With r2SCAN+rVV10, we obtain for monoclinic Ga₃Se₄ (P2/m) an E_form of -0.66 eV/atom. With r2SCAN, we obtain for Heusler Co₂ZrAl an E_form of -0.51 eV/atom. With r2SCAN+rVV10, we obtain for monoclinic Ba₂Bi₂OSe₄ (P2₁/m) an E_form of -1.51 eV/atom. Calculations on rhombohedral AlTi₂N₃ (R3m) with r2SCAN yield an E_form of -1.67 eV/atom. Calculations on tetragonal Ti₂VO₆ (P4₂/mnm) with HSE06 yield an E_form of -2.97 eV/atom. Calculations on orthorhombic CrAgGe₂ (Cmmm) with r2SCAN yield an E_form of 0.04 eV/atom. With r2SCAN, we obtain for monoclinic La₂TiO₅ (C2/m) an E_form of -3.64 eV/atom. Calculations on monoclinic Na₄MgIn₂TiSe₂S₆ (C2/m) with HSE06 yield an E_form of -1.18 eV/atom.